Simulation summary

Compound  Case  Functional  Remark  Hf 4f7/2 relative binding energy (substrate line set to zero) [eV]
bare monoclinic HfO2(001)  surface Hf atom (bonded to 5 O, and to Cl of the adsorbate; 0.9 Å below the adsorbate-free surface's top heavy atom; one of 2 alike) beside intact adsorbed SiCl4, coverage 0.95 per nm²  PBEsol ΔSCF on r2SCAN+rVV10 geometries  its lab check passed, but had no case like this; the surface is metastable, as it has a lower form; at best metastable, as a reacted form is lower; less sure for a transition metal in a compound  0.12